Simulation summary

crystal	symmetry	system	functional	remark	result
CH₃C(C)CH₂* + O* → CH₃C(C)CH* + OH* step on the (110) surface of W	-	-	harmonic transition-state theory on RPBE//rev-vdW-DF2	-	log10 of the forward reaction rate per site in s⁻¹ at unit coverages and 200 °C 0.3; log10 of the forward reaction rate per site in s⁻¹ at unit coverages and 300 °C 2.5; log10 of the forward reaction rate per site in s⁻¹ at unit coverages and 400 °C 4.1; log10 of the reverse rate coefficient in s⁻¹ per surface site at 300 °C, for unit coverages of the reacting species 7.9
a bilayer of WSSe (S-W-Se from the bottom) on WSe2 in AbA CaC stacking	-	sites lettered from the bottom, anions in capitals, strained to a common lattice	rev-vdW-DF2	not checked against measurements; sensitive to the choice of valence shells	stacking energy relative to AbA BcB 7.56 meV per unit cell; spacing of the atomic planes bounding the van der Waals gap 3.121 Å
the reaction Ir(MeCp)(chd)* + H* → Ir(chd)* + MeCpH* on Ir(211)	-	MeCpH: 1-methylcyclopentadiene, chd: 1,3-cyclohexadiene	RPBE//rev-vdW-DF2	the saddle is only one stage's, and another may be higher; DFT didn't follow the whole path	E_act vs. separately adsorbed reactants 2.47 eV
low-cristobalite SiO₂(101) with 4.9 single silanol groups per square nanometre	-	reaction O-Hf(C5H5)(NMe2)2* + NH3 → O-Hf(C5H5)(NH2)(NMe2)* + HNMe2 (co-reactant's ligand exchange; following O-H* + HfCp(NMe2)3 → O-Hf(C5H5)(NMe2)2* + HNMe2; the grafted Hf is bonded to one O of the surface), cell cross-section 1.63 nm² parallel to the surface	r²SCAN+rVV10	-	zero-point correction to E_a from the adsorbed state -0.12 eV; ΔE_ZPE of the TS with respect to the separated reactants -0.02 eV; zero-point energy correction to the adsorption energy before reaction 0.10 eV
non-crystalline InGaZnO₄ carrying 6.9 OH per nm² of surface	-	C atom (in C6H15O3Si; bonded to 2 H, O and C; C-O 1.44 Å, C-C 1.52 Å) of the adsorbed product of the step O-H* + Si(OEt)4 → O-Si(OEt)3* + EtOH, adsorbate coverage of 0.86 per nm²	r²SCAN+rVV10	one small patch, and a learned potential made the glass; the surface is metastable, as it has a lower form; the product may have lower forms	r(C-H) 1.09 Å; vertical offset Δz from the highest non-H atom of the pre-adsorption surface 1.3 Å
Ti(CH3NCH2)(N(CH3)2)2Cp adsorbed on N/Ti-terminated TiN(100)	-	-	rev-vdW-DF2	this method missed its lab check	reaction energy to form it from solid titanium and gaseous CH₄, NH₃ and H₂ 7.93 eV
H₃O⁺-mediated Si–N bond hydrolysis in Si(NH₂)₃–NHCH₃ (SiCN cluster model) in aqueous solution	-	associative pathway, 3 additional explicit waters, etchant concentration 1 mol/L	PBE0-D3(BJ)/SMD//B3LYP-D4	this method missed its lab check; the change with temperature is unreliable; probably overstates the barrier, as another protonated group would leave first; ωB97M-V's Si-N barriers are far below those from measured etch rates	decadic logarithm of the Eyring–Polanyi rate per bond in s⁻¹ at 80 °C with etchant at 1 mol dm⁻³ 6.9; decadic logarithm of the Eyring–Polanyi rate per bond in s⁻¹ at 160 °C with etchant at 1 mol dm⁻³ 8.2
the gas-phase ion-pair formation e⁻ + Co(CO)(NO)(PF3) → Co(NO)(PF3)⁻ + CO⁺ + e⁻	-	-	r²SCAN-D4//ωB97X-D3(BJ)	not checked against measurements	thermodynamic threshold energy at 0 K 14.29 eV
the gas-phase oxidative addition Rh(CH2CHCH2)(CO)2 + HI → RhH(CH2CHCH2)I(CO)2	-	-	transition-state theory with Eckart tunneling on r²SCAN-D4//ωB97X-D3(BJ)	the same calculation in ωB97M-V missed its lab check on rates; part of the path wasn't followed, so the barrier may be higher; overstated, as the saddle lies below the reactants; may be far slower at low pressure	log10 of the high-pressure-limit rate constant (cm³ molecule⁻¹ s⁻¹) at 100 °C -11.6; log10 of the high-pressure-limit rate constant (cm³ molecule⁻¹ s⁻¹) at 200 °C -12.0; log10 of the high-pressure-limit rate constant (cm³ molecule⁻¹ s⁻¹) at 300 °C -12.3; log10 of the high-pressure-limit rate constant (cm³ molecule⁻¹ s⁻¹) at 400 °C -12.5
reaction Mo(EtCp)2* + O* → Mo(EtCp)* + cyclo[C(CH2CH3)(O)CHCHCHCH]* on Mo(110)	-	-	r²SCAN+rVV10//rev-vdW-DF2	this method puts whole depositions too far uphill	ΔE_rxn (species adsorbed separately) 1.63 eV
the gas-phase dissociation Se(SiMe3)F → Se(SiMe3) + F	-	-	B2GP-PLYP-D3(BJ)//ωB97X-D3(BJ)	not checked against measurements	bond strength (BDE, 0 K) 3.25 eV
wurtzite-structure AlN with 8.33% of its cation sites occupied by Sc	-	(0001)-oriented film at +2% biaxial strain, single Al₄₄Sc₄N₄₈ special quasirandom structure, lowest unconstrained polarization-switching path found for 48 formula units	LDA	not checked against measurements	ferroelectric switching energy barrier 75.0 meV per formula unit
gas-phase reaction Hf(nPr)4 → HfH(nPr)3 + propene	-	-	transition-state theory on ωB97M-V//PBE0-D3(BJ)	not checked against measurements; the saddle lies below the separated products	log10 of the HPL rate constant k∞ in s⁻¹ at 200 °C 0.0; log10 of the HPL rate constant k∞ in s⁻¹ at 300 °C 2.3; log10 of the HPL rate constant k∞ in s⁻¹ at 400 °C 3.9
hydroxylated monoclinic HfO₂(001) with a bridging OH coverage of 7.6 per nm², in which 7.6 OH per nm² have been replaced by Br	-	simulation cell with a 1.05 nm² cross-section parallel to the surface	r²SCAN+rVV10	-	mean Bader charge before modification of surface Hf bonded to 1 Br of the added atoms 2.70 e; mean net atomic charge (Bader) after modification, surface Hf with 1 added Br neighbours 2.59 e; mean d(Hf–O) of intact back bonds, pre-modification, surface Hf receiving 1 added Br 2.154 Å; mean Hf–O back-bond length after modification, intact back bonds of surface Hf bonded to 1 added Br 2.062 Å
gas-phase dissociation RhCp(CO)2 → RhCp(CO) + CO	-	-	r²SCAN-D4//ωB97X-D3(BJ)	not checked against measurements; a ground state's spin is unsure	bond strength (BDE, 0 K) 2.62 eV
clean Ru(0001)	-	reaction Hf(NMe2)4 → C8H23HfN4* + H* (by C-H scission; Hf(NMe2)4 = tetrakis(dimethylamido)hafnium) at a full inhibitor layer of 1,3-dimethylimidazol-2-ylidene (bound by IMe → C5H7N2* + ½ H2; 3.8 per nm²), cell footprint 1.57 nm², gas pressure set to 10 Pa	transition-state theory on optB88-vdW//r²SCAN+rVV10	not checked against measurements; a higher saddle may lie on the way; a product has no bond to the surface, and might desorb; with estimated vibrations	log10 of the rate constant of the reverse reaction in s⁻¹ at 250 °C -4.1
atomic Cl adsorbed on Si-terminated C54-TiSi2(111) precovered with 13.2 Si per nm²	-	1.36 nm² cell	optB88-vdW//rev-vdW-DF2	the same calculation in rev-vdW-DF2 missed its lab check on clean surfaces; the surface itself rearranges; an adsorbed state may be short-lived; the search may have missed a lower arrangement of the layer	adsorbate binding energy (negative = attractive) -3.48 eV; change in adsorption energy relative to the clean surface (positive = weaker binding) -0.22 eV
the gas-phase reaction InF(OH)2 → In(OH)2 + F	-	-	a collision-limit estimate on CCSD(T)//PBE0-D3(BJ)	not checked against measurements	log10(k∞,max/s⁻¹) at 200 °C -32.3; log10(k∞,max/s⁻¹) at 300 °C -23.7; log10(k∞,max/s⁻¹) at 400 °C -17.7
gas-phase dissociative electron attachment e⁻ + TaCl4(OPh) → TaCl4⁻ + OPh	-	-	PBE0-D3(BJ)//ωB97X-D3(BJ)	not checked against measurements; a ground state's spin is unsure	thermodynamic threshold energy at 0 K 1.42 eV
the gas-phase dissociation Sn(OH)(dmap)⁻ (rearranged) → Sn(dmap) + OH⁻	-	dmap: 1-dimethylamino-2-propoxo	ωB97M-V//ωB97X-D3(BJ)	not checked against measurements; the ion is at best metastable; a dipole-bound anion wouldn't show in this basis	ΔE of dissociation at 0 K 2.44 eV
OH-terminated wz-CoO(0001), 5.7 bridge-bonded OH per nm², a model for cobalt's native oxide	-	tetrakis(dimethylamido)hafnium adsorbed on a full inhibitor layer of acetylacetone (enol) (bound by Hacac + OH* → C5H7O2* + H2O; 2.8 per nm²), cell footprint 1.40 nm²	r²SCAN+rVV10	-	closest approach of the molecule's Hf to any inhibitor H atom 3.11 Å; vertical position of the precursor's Hf atom relative to the topmost non-hydrogen atom of the unperturbed layer, positive above 2.9 Å; net Bader charge of the adsorbed molecule 0.01 e
a-Al₂O₃/a-SiO₂ stack	-	Al atom (bonded to 4 O at 1.71 to 1.86 Å; 2.3 Å from the defect's centre; 2.8 Å into the amorphous Al2O3 from the interface) at interstitial H (charge +1; 4.0 Å into the amorphous Al2O3 from the interface) in a stack	HSE06	one small model of the interface	ground-state intrinsic atomic orbital (IAO) charge on the aluminum atom 1.41 e
MnP-type NiSi(010) / about 10 Å of melt-quenched TaN / MnP-type NiSi(010) junction	-	most stable of 3 small samples, stacking sequence given bottom to top, close-packed rows aligned	r²SCAN	a learned potential made the glass	net QTAIM charge per unit area of the lower NiSi -3.6 e/nm²; areal Bader charge density of the TaN 4.5 e/nm²; net Bader charge per unit area on the top NiSi -0.9 e/nm²
Si(100)-(2×1), with one H on each dimer atom	-	surface Si atom (bonded to H and 2 Si, and to Si of the adsorbate; 0.1 Å above the adsorbate-free surface's top heavy atom; one of 2 alike) beside reacted SiF2 (inserted into a surface Si-Si bond), coverage 0.85 per nm²	r²SCAN on r²SCAN+rVV10 geometries	other products may be lower	Si Bader charge (ground state) 0.59 e; atoms-in-molecules (AIM) charge on Si with the core vacancy present and its charge counted -0.78 e
ZB GaAs	-	N(As)–Si(Ga) pair, charge -1, atom: Si with 1 N at 1.72 Å, 1 Ga at 2.48 Å and 2 As at 2.57 Å, part of the defect	PBEsol ΔSCF on r²SCAN geometries	such values missed their lab check; one k-point can split like atoms by about 0.3 eV; the frozen core may make Si's shifts 10 to 20% too large; less sure, as charge may have moved towards the hole	ΔE_B(Si 2p) relative to Si_Ga (q = +1) -0.87 eV
Al₂Cu	I4/mcm	Cl bound to the Al vacancy, Cl coordinated by 4 Al and 2 Cu, vacancy formation energy included, Cl referenced to Cl₂ gas and removed Al to elemental Al	r²SCAN+rVV10 on rescaled r²SCAN geometries	not checked against measurements	solution energy E_sol excluding zero-point energy 0.92 eV; impurity solution energy after r2SCAN zero-point correction 0.94 eV
polar o-Hf₀.₅Zr₀.₅O₂ with 3.12% of the cations replaced by Mg and 1.56% of the O sites left vacant as compensation	-	(001) layer under equibiaxial strain of -1%, one Zr₁₆Hf₁₅MgO₆₃ special quasi-random cell, domain-wall-free switching through Pbcm with oxygen displaced across the cation layers	r²SCAN+rVV10	this method missed its lab check; real films switch at far lower fields	intrinsic E_c from the steepest slope of the path (forward) 16.4 MV/cm; backward intrinsic coercive field (maximum-slope estimate from the switching path) 16.4 MV/cm
CH₄* on Hf/N-terminated HfN(100)	-	-	rev-vdW-DF2	this method missed its lab check; the program warned about an electronic state	adsorbate binding energy (negative = attractive) -0.21 eV
anatase TiO2	I41/amd	N on O's site, in its lowest form at each charge	HSE06	not checked against measurements	ΔV_rel (q = -1, E_F = E_V) 1.7 Å³; ΔV_rel (q = -1, E_F = E_C) 2.0 Å³; gradient of formation energy against tensile biaxial strain, (001) plane, charge -1, p-type limit (E_F at VBM) -83 meV/%; minimum ∂E_form/∂ε over orientations, uniaxial tension along [100] with lateral relaxation, charge state -1, Fermi level at E_v -54 meV/%; maximum strain derivative of the defect formation energy over orientations, uniaxial tension along [100], charge state -1, Fermi level at the VBM -12 meV/%
β-Si3N4(0001) with 6.0 NH2 and 6.0 NH per nm²	-	Si atom (in C2H7NSi; bonded to H and N, and to 2 N of the surface) of the adsorbed product of the step N-H* + N-SiH(NMe2)2* → (N)2SiH(NMe2)* + HNMe2 (earlier: SiH(NMe2)3 binds at N-H and loses NMe2 as HNMe2), coverage 0.67 per nm²	HSE06 ΔSCF on r²SCAN+rVV10 geometries	not checked against measurements; the product may have lower forms	core-level Si 2p3/2 binding-energy shift (relative to Si bonded to H and 3 N in gaseous SiH(NMe2)3) -1.34 eV
gaseous SiBr3N(CH3)2	-	10 Pa diluted in 100 Pa N₂	unimolecular rate theory on r²SCAN-D4//PBE0-D3(BJ)	the same calculation in ωB97M-V missed its lab check on main-group rates	log10 of the upper-bound overall first-order rate of one-step unimolecular decomposition in s⁻¹ at 100 °C -25.4; log10 of the upper-bound overall first-order rate of one-step unimolecular decomposition in s⁻¹ at 200 °C -15.9; log10 of the upper-bound overall first-order rate of one-step unimolecular decomposition in s⁻¹ at 300 °C -9.7; log10 of the upper-bound overall first-order rate of one-step unimolecular decomposition in s⁻¹ at 400 °C -5.3; lower bound on decomposition temperature T_dec, defined by a total one-step unimolecular rate of 0.01 s⁻¹ 505 °C
amorphous phase of In-Ga-Zn-O with 2:3:1 cation stoichiometry	-	O atom (bonded to 3 Ga and 1 Zn; 3.66 Å from the defect) at interstitial H (charge -1; as a hydroxyl; nearest metals Zn at 2.5 Å, Ga at 2.6 Å, In at 2.8 Å, In at 2.9 Å and In at 3.0 Å)	r²SCAN	such values missed their lab check; a learned potential made the glass; metals trap two of the electrons, and in HSE06 such forms are almost never as stable as charge +1; includes a lasting rearrangement of the glass	¹⁷O quadrupolar coupling constant C_Q -2.27 MHz; quadrupolar asymmetry parameter η_Q 0.41